double perovskite LiLa2RuO6, neutral V_La, 40-atom supercell, elemental reference states | r2SCAN (remark: not the ground state) | defect formation energy: 11.7 eV
ZrMoCN (space group No. 143), neutral V_Mo (6-fold site), 36-atom supercell, elemental reference states | r2SCAN | defect formation energy: 2.6 eV
BaScAuSe3 (space group No. 11), neutral Au_Se (next to 3 Au, 2 Ba and 1 Sc), 24-atom supercell, elemental reference states | vdW-DF (remark: doubtful: it includes the strain energy of another functional's geometry) | defect formation energy: 1.6 eV
MgSe2 (space group Pnnm), neutral Mg interstitial, 24-atom cell, Se-rich | PBEsol | defect formation energy: 2.1 eV
Zr2Pd3NiAl2 (space group No. 156), neutral V_Al (next to 3 Ni and 3 Pd), 32-atom supercell, elemental reference states | r2SCAN | defect formation energy: 3.0 eV
BaCaZnS3 (space group No. 63), neutral V_S (5-fold site), 36-atom supercell, elemental reference states | r2SCAN+D3(BJ)-ATM | defect formation energy: 3.8 eV
Sc2Co2Si (space group No. 2), neutral V_Si, 30-atom supercell, elemental reference states | PBEsol | defect formation energy: 3.8 eV
Ga2Al2NP3 (space group P3m1), neutral N-on-Al antisite (next to 4 P), 32-atom cell, from the pure elements | r2SCAN | defect formation energy: 4.6 eV